Task: estimate the r2SCAN meta-GGA result for germanium (space group Fd-3m) with a substitutional boron concentration of 1.4×10²¹ atoms/cm³ (3.12 at.%) (periodic charge-neutral doping, pristine r2SCAN lattice constants, SOC not included, using the L-valley conduction band edge) (remark: not checked against measurements).
Answer: free-hole density normalized to the dopant density (p/N_dop) 1

Q: What does r2SCAN-D4//ωB97X-D3(BJ) give for the gas-phase reaction Co(acac)2 + AlH3 → CoH(acac) + AlH2(acac) (acac: acetylacetonate) (remark: not checked against measurements)?
A: The H(products) − H(reactants) at 298 K is -73.4 kJ/mol.

Task: estimate the HSE06 ΔSCF on r2SCAN geometries result for an O atom (neighbours Ga at 1.91 Å (which has 4 O), Zn at 2.08 Å (5 O), In at 2.16 Å (6 O), In at 2.16 Å (5 O)) in low-density amorphous InGaZnO4 (5.24 g/cm³) (pristine, quenched model 6) (remark: not checked against measurements; a learned potential made the glass).
Answer: O 1s BE shift vs. mean O BE of the defect-free film 0.08 eV

Q: What does PBE0-D3(BJ) on r2SCAN+rVV10 geometries give for the reaction C=C + H2O → C(OH)-CH of one molecule with one C=C bond in a-C:H with 36 at.% H (modeled as C96H54) (at one 1.37 Å bond picked for a low product, with the attacked C bonded to 1 H and 2 C, and the double bond's other C to 3 C at angles of 108° and 127° to the bond) (remark: not checked against measurements; the glass is a bond-switching model)?
A: The encounter complex energy relative to the infinitely separated molecule and glass is -0.32 eV.

Task: estimate the r2SCAN meta-GGA result for Ca5Si3 (space group I4/mcm) (r2SCAN structure) (remark: the structure isn't fully relaxed).
Answer: Fermi velocity averaged over the Fermi surface 2.25 ×10⁵ m/s

Q: What does ωB97M-V/SMD//B3LYP-D4 give for the fifth transition state in the aqueous cleavage of the Si-O bond of Si(NH2)2(OH)-OSiH3 (a cluster model of silicon oxynitride) by acid hydrolysis with H3O⁺ (3 further explicit waters, etchant at 1 mol/L, associative path; at this point: 3 H transfers)?
A: The Si-O Wiberg bond order (bond to the leaving group) is 0.51, the intrinsic atomic orbital (IAO) charge on the Si center is 1.79 e and the IAO charge q(O) of the leaving atom is -0.99 e.

Task: estimate the HSE06 hybrid DFT result for a silicon dangling bond with three silicon neighbors after hydrogen addition, close to the interface of Si2N2O with Si(001) (z = 1.0 Å into Si, with z = 0 at interface 2) (remark: one site in one model; a lower structure may be missing; this method missed its lab check).
Answer: passivation reaction energy referenced to molecular H2 (EF at Si mid-gap, negative = exothermic) -1.02 eV

Q: What does rev-vdW-DF2 give for Mo(CO) adsorbed on Si-terminated Mo5Si3(110)?
A: The Bader charge on the adsorbate (net) is -0.53 e, the adsorption-induced work function change at a coverage of one adsorbate per 1.01 nm² is -0.06 eV and the highest harmonic wavenumber of the adsorbate is 1265 1/cm.

Q: What does HSE06-D3(BJ)//r2SCAN+rVV10 with a ωB97M-V cluster correction give for the etch step (*N)2(*NH)SiF + HF(g) → (*N)2SiF2···*NH2 (HF adding across the Si-N back bond (to *NH); biaxially strained by -2%) on (0001) face of beta-Si3N4 carrying 6.0 NH2 and 6.0 NH groups per square nanometer (computational cell spanning 1.44 nm² in the surface plane) (remark: not checked against measurements)?
A: The ΔE_ads prior to reaction (< 0 when bound) is -0.45 eV and the product energy relative to the separated reactants is 0.26 eV.

Q: What does HSE06 hybrid DFT give for N in an interstitial position (N_i) in cubic ZnSe (remark: a lower state may be missing; this method missed its lab check on levels)?
A: The E_ZPL (electron capture, initial charge +1) is 1.77 eV, the lattice relaxation energy for electron capture by the +1 charge state is 0.57 eV, the mean phonon energy of the q → q − 1 electron-capture transition with q = +1 is 55 meV, the classical NMP barrier (e⁻ capture, initial charge state +1) is 0.63 eV, the photoluminescence peak energy for radiative recombination of a conduction-band electron with the defect in charge state +1 is 1.20 eV and the emission FWHM at room temperature for electron capture in charge state +1 is 0.47 eV.

Task: estimate the HISS result for interstitial O in amorphous In-Zn oxide (In:Zn = 1:3) (at a site where it rests at charge 0 as a peroxide ion, with O bonded to Zn at 1.98 Å, Zn at 2.04 Å, Zn at 2.42 Å, and O bonded to Zn at 1.98 Å, Zn at 2.04 Å) (remark: a learned potential made the glass; not checked against measurements, and a related check on crystals missed; a single hole may be bound too weakly; one site in one model).
Answer: acceptor level (0/−1) below Ec -0.31 eV, double acceptor level (−1/−2) below Ec 1.83 eV, acceptor level (0/−1) above Ev 3.26 eV and double acceptor level (−1/−2) above Ev 1.11 eV

Task: estimate the LAK result for interstitial O in a stack of orthorhombic Hf0.5Zr0.5O2 between TiN(111) electrodes with 5.6 more O per nm² (2.6 angstrom beneath interface no. 1 within the electrode, 6.3×10¹³ per square centimetre) (remark: one site in one model).
Answer: net atomic charge of O from Bader analysis -1.21 e

Q: What does rev-vdW-DF2 give for an ordered monolayer of the alkyne C14H26 (Si-H* + R-C≡CH → Si-CH=CHR*, R = dodecyl) on 2×1 reconstruction of Si(100) with one H at each end of every dimer (3.38 molecules per square nanometre, with 2 in the computational cell) (remark: this kind of calculation missed its lab check; such tilts were far too large)?
A: The average tail tilt angle from the surface normal is 56 deg.

Q: What does r2SCAN meta-GGA give for a Zn atom (bonded to 4 O; 3.17 Å from the defect) at an O vacancy holding one H (charge -1; as H on metal; the missing O was bonded to 2 In, 1 Ga and 1 Zn; nearest metals In at 2.0 Å, In at 2.2 Å, Ga at 2.2 Å, Zn at 2.3 Å and Ga at 3.5 Å) in amorphous In-Ga-Zn-O (In:Ga:Zn = 1:3:2) (remark: such values missed their lab check; a learned potential made the glass; metals trap two of the electrons, and in HSE06 such forms are almost never as stable as charge +1)?
A: The C_Q(⁶⁷Zn) is 23.6 MHz and the asymmetry parameter η of the electric field gradient tensor is 0.66.

Task: estimate the PBEsol ΔSCF on HSE06 geometries result for a Si atom (bonded to 3 Si at 2.34 to 2.36 Å and 1 Ge at 2.39 Å; 8.7 Å into the Si0.75Ge0.25 from the interface) in a stack of SiO2-capped Si0.75Ge0.25(110) pseudomorphically strained to silicon (remark: atoms' shifts narrowly missed their lab check; one small model of the interface; the frozen core made Si's shifts 12% too large in test molecules).
Answer: ΔBE(Si 2p) vs. the Si0.75Ge0.25 interior mean 0.01 eV, Si 2p XPS shift (initial-state part, referenced to the average peak position inside the Si0.75Ge0.25) 0.01 eV and final-state contribution to the Si 2p core-level shift relative to the mean line inside the Si0.75Ge0.25 0.00 eV

Task: estimate the r2SCAN meta-GGA result for GaN (wurtzite), Ca content 16.7% and Hf content 16.7% of cation sites (zero stress, one Ga32Ca8Hf8N48 special quasirandom structure (SQS)) (remark: not checked against measurements).
Answer: √(C33^D/ρ) 6.14 km s⁻¹

Task: estimate the ωB97M-V//ωB97X-D3(BJ) result for gaseous InMe(SMe)⁺ (cation of: (methanethiolato)(methyl)indium).
Answer: 2S+1 (ground state) 1

Q: What does scalar-relativistic CCSD(T) give for an isolated neutral C–Cl atom pair (lowest electronic state found, unrestricted calculation) (remark: unlike r2SCAN's)?
A: The net number of unpaired spins at a separation of 0.7 Å is 1.

Task: estimate the r2SCAN meta-GGA result for an O atom (bonded to 3 In and 1 Zn; 3.09 Å from the defect) at an O vacancy holding two H (charge +2; as one H on metal and a hydroxyl; the missing O was bonded to 3 In and 1 Zn; nearest metals Zn at 1.9 Å, In at 2.0 Å, In at 2.3 Å, In at 2.9 Å and Zn at 3.7 Å) in amorphous In-Ga-Zn-O (In:Ga:Zn = 1:1:2) (remark: not checked against measurements; a learned potential made the glass; without the cell's charged background, about 0.2 eV higher per unit of positive charge; with the core hole its sign may differ).
Answer: O 1s binding energy shift without final-state effects, relative to the O average in the defect-free film 0.48 eV and O 1s binding energy shift without final-state effects, relative to the same atom in the absence of the defect 0.15 eV

Task: estimate the ωB97M-V/C-PCM//B3LYP-D4 result for the aqueous reaction Si(NHSiH3)2(OH)-NHSiH3 + HF2⁻ (Si–N scission, SiN_x cluster model) (3 added explicit waters, c(etchant) = 1 mol/L, along the associative path) (remark: this method missed its lab check; the change with temperature is unreliable; ωB97M-V's Si-N barriers are far below those from measured etch rates).
Answer: log₁₀(k_TST/s⁻¹) per bond (80 °C, [etchant] = 1 M) 2.2

Q: What does RPBE ΔSCF on r2SCAN+rVV10 geometries give for a surface Ru atom (bonded to 9 Ru, and to Cl of the adsorbate; 1.2 Å below the adsorbate-free surface's top heavy atom) beside intact adsorbed BCl3 on 0.25 ML O(hcp)/Ru(0001)-(2×2) (0.99 nm⁻² coverage) (remark: its lab check passed, but had no case like this; at best metastable, as a reacted form is lower)?
A: The Ru 3d5/2 core-electron binding energy (CEBE) from EF on a scale anchored to one measured line is 279.62 eV and the Ru 3d5/2 CLS relative to the substrate component is -0.37 eV.

Task: estimate the ωB97M-V with measured sublimation enthalpies and rev-vdW-DF2's formation energy of the solid result for the reaction 2 Ni(CO)4(g) + SiH4(g) → Ni2Si(s) + 8 CO(g) + 2 H2(g) (remark: this method missed its lab check).
Answer: ΔH_298K for the reaction -0.29 eV

Task: estimate the PBE0-D3(BJ)//ωB97X-D3(BJ) result for gaseous AlH2(NH2) (name: amidodihydridoaluminium).
Answer: vertical ionization energy 10.02 eV

Q: What does ωB97M-V//ωB97X-D3(BJ) give for the gas-phase dissociation CClBr2⁻ → CClBr⁻ + Br (remark: not checked against measurements)?
A: The dissociation energy at 0 K is 2.66 eV.